Calculated properties

An In atom (with a share of the trapped electrons; neighbours O at 2.15, 2.25, 2.27, 2.42 and 2.46 Å; nearest metal Ga at 2.98 Å; 1.86 Å from the defect) at an O vacancy (charge 0; the missing O was bonded to 2 In and 1 Ga; nearest metals In at 1.7 Å, In at 1.9 Å, Ga at 2.6 Å, Ga at 3.1 Å and Ga at 3.4 Å) in non-crystalline In–Ga–Zn oxide with [In]:[Ga]:[Zn] = 3:2:1 was studied in HSE06 on r²SCAN geometries (remark: such values missed their lab check, which had only other elements; a learned potential made the glass), where its quadrupole coupling C_Q of ¹¹⁵In equals 136 MHz and its field-gradient asymmetry η equals 0.82.

Within binary-encounter-Bethe (BEB) theory on G0W0 levels//ωB97X-D3(BJ), gaseous SeO2Br2 (name: dibromodioxoselenium) (remark: this method missed its lab check) is found to have a peak total electron-impact ionization cross section of 13.8 Å².

An O atom (bonded to 2 In and 1 Zn; 2.97 Å from the defect) at an O vacancy (charge 0; the missing O was bonded to 2 Ga and 1 Zn; nearest metals Ga at 0.9 Å, Ga at 2.0 Å, Zn at 2.2 Å, Zn at 2.9 Å and Ga at 3.2 Å) in non-crystalline In–Ga–Zn oxide with [In]:[Ga]:[Zn] = 2:3:1 was studied in r2SCAN (remark: such values missed their lab check; a learned potential made the glass; includes a lasting rearrangement of the glass), where its quadrupole coupling C_Q of ¹⁷O equals 5.94 MHz and its field-gradient asymmetry η equals 0.43.

Within r²SCAN+rVV10, the reaction O-H* + AlMe2Cl → O-AlMe2* + HCl (first ligand exchange) on α-cristobalite SiO2(101) slab with 4.9 single Si–OH groups per square nanometer of surface (1.63 nm² cell) is found to have a highest occupied level of the slab (before the step, relative to vacuum) of -8.31 eV, a lowest unoccupied level of the slab (before the step, relative to vacuum) of -1.59 eV, a highest occupied level of the slab (after the step, with any gaseous product gone, relative to vacuum) of -6.47 eV and a lowest unoccupied level of the slab (after the step, with any gaseous product gone, relative to vacuum) of -1.64 eV.

Within r²SCAN-D4/SMD//B3LYP-D4, aqueous Si-N acid hydrolysis of Si(NH2)3-NH2 (SiN cluster model) with H3O⁺ (4 further explicit waters, etchant at 1 mol/L, an alternative to the lowest path found, associative path) (remark: this method missed its lab check; a structure keeps a stray imaginary mode; ωB97M-V's Si-N barriers are far below those from measured etch rates) is found to have a Gibbs energy barrier at 25 °C (largest rise from the reactants or any minimum reached first) of 41.9 kJ/mol.

Within r2SCAN, polar orthorhombic HfO2 (space group Pca2_1) with 6.25% of the cations replaced by Mg and 12.5% by Ta (stress-free, one quasi-random Hf26Ta4Mg2O64 cell, uniform polarization reversal through the tetragonal structure) (remark: not checked against measurements; the tetragonal structure is distorted) is found to have a switching barrier of 70.3 meV per formula unit, an energy of the reversed state relative to the start, with the dopants left in place of -8.2 meV per formula unit and a spontaneous polarization (half the charge switched along c) of 50.1 μC/cm².

Within r²SCAN+rVV10, the etch reaction MgF2(s) + PEt3(g) → MgF2(PEt3)(g) of bulk crystalline MgF2 (P42/mnm) is found to have an overall reaction energy per atom removed of 3.13 eV.

Within HSE06 on r²SCAN geometries, an O atom (bonded to 3 In and 1 Zn; 2.87 Å from the defect) at an O vacancy with one H 4.1 Å away (charge -1; as H on metal; the missing O was bonded to 2 In and 2 Zn; the metals nearest to the vacant site are Zn at 1.6 Å, In at 1.8 Å, In at 2.5 Å, In at 3.1 Å and Zn at 3.3 Å) in amorphous indium zinc oxide with an atomic In:Zn ratio of 1:1 (remark: such values missed their lab check; a learned potential made the glass; metals trap two of the electrons, and in HSE06 such forms are almost never as stable as charge +1) is found to have a quadrupole coupling C_Q of ¹⁷O of -2.00 MHz.

Within r²SCAN on r²SCAN+rVV10 geometries, a Hf atom (in C9H17HfN2; bonded to 2 N and 5 C, and to Ge of the surface) of reacted HfCp(NMe2)3 (split into C9H17HfN2 (on Ge) and C2H6N (on Si)) on clean p(2×2)-reconstructed Si0.5Ge0.5(100) surface with asymmetric dimers (coverage 0.82 per nm²) (remark: one random arrangement of the alloy; other products may be lower) is found to have a Bader charge of Hf (ground state) of 2.10 e, a Bader charge of Hf (with the core hole, counting its charge) of 1.92 e and an adsorbate's gain of Bader electrons with the core hole (which overstates the charge transfer) of 0.46.

Within r2SCAN, Si (Fd-3m) with V on 1.56% of the Si sites (7.7×10²⁰ cm⁻³) (periodic array of neutral dopants, at the undoped r2SCAN lattice) (remark: not checked against measurements) is found to have a theoretical change in the band gap from the dopants' lattice strain alone of 0.009 eV.

Th diffusion along the coincidence interface of Ir(111) with N-terminated wurtzite AlN(000-1) (matched at 4:3 surface cells, rotated by 30°, AlN strained by 1% and 1%) was studied in PBEsol (remark: the same calculation in r2SCAN missed its lab check; an idealized interface), where its energy of the substitutional Th above the most stable state of Th there equals 0.33 eV, its energy of the pair of substitutional Th and a vacancy on Ir sites above the most stable state of Th there equals 0.00 eV and its energy of the Th interstitial or interstitialcy above the most stable state of Th there equals 0.70 eV.

the P63mc phase of GaN incorporating 2.7×10²¹ B atoms per cm³ in place of 6.25% of its Ga atoms (periodic array of neutral dopants, at the undoped r2SCAN lattice, no spin-orbit coupling) was studied in LAK on r²SCAN geometries (remark: not checked against measurements), where its band velocity relative to the undoped band's (corrected for the array's band folding, conduction band, at the level that one electron per dopant would reach) equals 0.88, its spectral weight kept by the unfolded band (conduction band, at the level that one electron per dopant would reach) equals 76 %, its share of the band on B (conduction band, at the level that one electron per dopant would reach) equals 5.2 % and its share of the band on the replaced atom before doping (conduction band, at the level that one electron per dopant would reach) equals 2.3 %.

Within binary-encounter-Bethe (BEB) theory on G0W0 levels//ωB97X-D3(BJ), gaseous AlMe3(PMe3) (name: trimethyl(trimethylphosphine)aluminium) (remark: this method missed its lab check) is found to have a peak total electron-impact ionization cross section of 27.2 Å².

Within r2SCAN, Mg-for-Al substitution at the coincidence-site-lattice interface of θ-CuAl2(001) (Al-terminated) and TiN(001) (one solute atom per 0.72 nm², matched at 1:4 surface cells, rotated by 0°, TiN strained by 0.3% and 0.3%) (remark: not checked against measurements; an idealized interface, with no sites tried inside the TiN) is found to have a free-surface segregation energy from a substitutional site in bulk CuAl2 (negative if bound) (solute on the CuAl2 fracture surface) of -0.38 eV.

Within PBEsol, the band of the rock of SiH2 bonded to two O (mixed with the skeletal bend at SiH2 bonded to two O; one mode per cell) at the reacting site after the step O-H* + O-SiH2(NHtBu)* → (O)2SiH2* + tBuNH2 (earlier: SiH2(NHtBu)2 binds at O-H and loses NHtBu as tBuNH2) on amorphous InGaZnO4 surface carrying 6.9 × 10¹⁴ OH/cm² (1.2 nm² cell) (remark: not checked against measurements; one small patch, and a learned potential made the glass; the product may have lower forms; rough, from few k-points) is found to have an infrared intensity (per cell, summed over both in-plane directions) of 130 km/mol.

Within r²SCAN-D4/SMD//B3LYP-D4, the H3O⁺-assisted aqueous hydrolysis of the Sc-O bond in the Sc silicate cluster Sc(OH)2(H2O)-OSi(OH)3 (3 further explicit waters, etchant at 1 mol/L, hydrolysis) (remark: this method missed its lab check; the change with temperature is unreliable; the metal has fewer neighbors than in many solids, so may react far more easily than its film; the metal may hold too few waters; ωB97M-V's barriers on metals are below measured ones; forms with a further bridge, which can be much lower, were left out) is found to have a log10 of the Eyring rate per bond in s⁻¹ (80 °C, 1 mol/L of etchant) of 5.3 and a log10 of the Eyring rate per bond in s⁻¹ (160 °C, 1 mol/L of etchant) of 6.5.

Within r2SCAN, a Zn atom (bonded to 5 O; to 4 O without the defect; 3.92 Å from the defect) at an O vacancy (charge 0; the missing O was bonded to 1 In and 3 Zn; nearest metals Zn at 1.7 Å, Zn at 1.8 Å, In at 2.2 Å, Zn at 2.7 Å and In at 3.0 Å) in amorphous indium zinc oxide with an atomic In:Zn ratio of 1:2 (remark: not checked against measurements; a learned potential made the glass; it may ionize in a larger cell; includes a lasting rearrangement of the glass; with the core hole its sign may differ) is found to have an initial-state Zn 1s binding-energy shift (relative to its element's mean in the defect-free film) of -0.46 eV and an initial-state Zn 1s binding-energy shift (relative to the same atom without the defect) of -0.22 eV.

A Ga atom (bonded to 4 O at 1.81 to 1.92 Å) in amorphous gallium zinc oxide with an atomic Ga:Zn ratio of 5:1 (defect-free, quenched sample 8) was studied in HSE06 on r²SCAN geometries (remark: such values missed their lab check; a learned potential made the glass), where its quadrupole coupling C_Q of ⁷¹Ga equals 16.0 MHz.

Within RPBE//rev-vdW-DF2, the reaction Ru(tmm)(CO)3* → Ru(CH2C(CH)CH2)(CO)3* + H* on Ru(10-15) precovered with 11.8 H per nm² (1.69 nm² cell, tmm: trimethylenemethane) (remark: a ligand is bound by another atom than usual) is found to have an activation barrier from the adsorbed reactant of 1.08 eV.

Within HSE06, an O vacancy near the interface of orthorhombic HfO2(100) on amorphous SiO2 (1.8 Å into the orthorhombic HfO2 from interface 2, at a site bonded to 3 Hf) (remark: one site in one model) is found to have a net spin moment (charge state -1) of 1 μB, a shortest distance across the vacancy, Hf-Hf (charge state -1) of 3.16 Å and a largest Hirshfeld spin of one atom, on Hf (charge state -1) of 0.24 μB.

SiCl3F(ads) on HfSi(210) (Si-term., b < c < a) was studied in r²SCAN+rVV10//rev-vdW-DF2 (remark: the same calculation in rev-vdW-DF2 missed its lab check), where its adsorption energy (negative if bound) equals -0.65 eV and its formation energy (against HF(g), SiH4(g), HCl(g) and H2(g)) equals -4.51 eV.

Within LAK ΔSCF on r²SCAN geometries, an O atom (bonded to 3 Hf at 2.11 to 2.25 Å and 1 Ta at 2.23 Å; 3.8 Å from the defect's centre; 2.2 Å into the monoclinic HfO2(001) from the electrode's outer plane) at an O vacancy (2.1 Å into the monoclinic HfO2(001) from the electrode's outer plane) in a stack of monoclinic HfO2(001) sandwiched between TaC(001) electrodes (remark: atoms' shifts narrowly missed their lab check; one small model of the interface; the stack has a lower, rebuilt form; atoms move off their sites; the shift's zero is unsure by a few tenths of an eV) is found to have a core-level O 1s binding-energy shift (relative to the mean line 3 to 5.5 Å from the metal in the monoclinic HfO2(001) without the defect) of -0.45 eV.

Within RPBE//r²SCAN+rVV10, the etch step Cl(g) → Cl (on its neighbour Si), with the surface's C-Si (the named bond) parted (the first reaction of Cl• near the C-Si dimer bond of (*Si)2(*SiCl)CCl; C in place of the reacting Si atom) on Si(100)-(2×1), with one Cl on each dimer atom (1.18 nm² cell) (remark: not checked against measurements; without the halogen atom's spin-orbit coupling) is found to have an adsorption energy before reaction (negative if bound) of -0.12 eV.

Within HSE06 ΔSCF on r²SCAN geometries, the metal atom (of those within 4 Å) whose 1s level changes most at an O vacancy (charge +2) in non-crystalline In–Ga–Zn oxide with [In]:[Ga]:[Zn] = 5:1:3 (remark: not checked against measurements; a learned potential made the glass; without the cell's charged background, about 0.2 eV higher per unit of positive charge; most sites include a lasting rearrangement of the glass) is found to have a core-level Zn 2p binding-energy shift (relative to its element's mean in the defect-free film, mean over 13 sites where that is Zn) of 0.48 eV, a core-level Zn 2p binding-energy shift (relative to its element's mean in the defect-free film, lowest of 13 sites where that is Zn) of -0.63 eV, a core-level Zn 2p binding-energy shift (relative to its element's mean in the defect-free film, highest of 13 sites where that is Zn) of 1.30 eV, a core-level Zn 2p binding-energy shift (relative to its element's mean in the defect-free film, mean over the 6 sites where it's bonded to 3 O) of 0.94 eV and a core-level Zn 2p binding-energy shift (relative to its element's mean in the defect-free film, mean over the 6 sites where it's bonded to 4 O) of 0.11 eV.

gaseous CoH (name: cobalt monohydride) was studied in G0W0@ωB97X-D3(BJ)//ωB97X-D3(BJ) (remark: not checked against measurements), where its binding energy of occupied level 7 (counted from the highest, with levels of like energy grouped) equals 11.4 eV.

A nearest-neighbor V(Ga)–Mg(Ga) pair in zincblende gallium(III) arsenide (F-43m) (charge -2, atom: As with 3 Ga at 2.41 to 2.43 Å, 2.3 Å from the defect) was studied in PBEsol ΔSCF on r²SCAN geometries (remark: such values missed their lab check; one k-point can split like atoms by about 0.3 eV), where its core-level As 3d binding-energy shift (relative to the perfect crystal) equals -1.08 eV.

Within rev-vdW-DF2, NiCl2 adsorbed on Ni/Si-terminated NiSi(111) precovered with 7.8 Ni per nm² (1.16 nm² cell) (remark: this method missed its lab check on clean surfaces; it may split as it lands) is found to have an adsorption energy (negative if bound) of -4.47 eV.

Within r²SCAN on HSE06 geometries, S(O) in beta-gallia (charge +1, spin 1/2, on the O site with 3 Ga at a mean 1.91 Å, about C1 symmetry, nucleus: O with 4 Ga at 1.89 to 2.12 Å, 2.92 Å from the atom with the most spin) (remark: this charge is never the stable one; in a test radical the isotropic part was over 25% off the all-electron value) is found to have an isotropic ¹⁷O hyperfine coupling a of -12.1 MHz and an axial ¹⁷O hyperfine coupling b (A∥ = a + 2b) of -5.06 MHz.

atomic N on the Si/Ti-terminated C54-TiSi2(131) surface (axes a < b < c, 1.4 N atoms/nm², most stable site) was studied in rev-vdW-DF2, where its vibrational frequency of N in the fixed host (lowest of three modes) equals 424 cm⁻¹, its vibrational frequency of N in the fixed host (middle of three modes) equals 489 cm⁻¹ and its vibrational frequency of N in the fixed host (highest of three modes) equals 617 cm⁻¹.

the aqueous oxidation of the Si-H bond of Si-H at a corner of a ten-atom cage cut from silicon and capped with H, as on a (111) face (a cluster model of silicon) by H2O2 with HF (3 further explicit waters, etchant at 1 mol/L, its parts already together, one-step oxidation) was studied in PBE0-D3(BJ)/SMD//B3LYP-D4 (remark: this method missed its lab check; the change with temperature is unreliable), where its log10 of the Eyring rate per bond in s⁻¹ (80 °C, 1 mol/L of preassociated etchant) equals -8.1.

Within ωB97M-V//ωB97X-D3(BJ), the gas-phase abstraction Cu(P(CH3)3)Cp + CH3 → Cu(P(CH2)(CH3)2)Cp + CH4 (remark: this method missed its lab check on transition metals' reaction enthalpies) is found to have a reaction enthalpy at 298 K of -17.1 kJ/mol, a Gibbs energy of reaction at 100 °C and 1 bar of -19.3 kJ/mol, a Gibbs energy of reaction at 200 °C and 1 bar of -19.8 kJ/mol, a Gibbs energy of reaction at 300 °C and 1 bar of -20.2 kJ/mol and a Gibbs energy of reaction at 400 °C and 1 bar of -20.5 kJ/mol.

C on Al's site next to F on O's site in α-Al2O3 (R-3c) (charge +3, spin 1/2, about C1 symmetry, nucleus: F with 2 Al at 1.86 to 1.87 Å, part of the defect, 2.78 Å from the atom with the most spin) was studied in HSE06 (remark: in a test radical the isotropic part was over 25% off the all-electron value), where its principal ¹⁹F hyperfine value (smallest in size) equals 0.85 MHz, its principal ¹⁹F hyperfine value (middle in size) equals -7.32 MHz, its principal ¹⁹F hyperfine value (largest in size) equals -7.58 MHz and its core-polarization part of the isotropic ¹⁹F hyperfine coupling equals 0.00 MHz.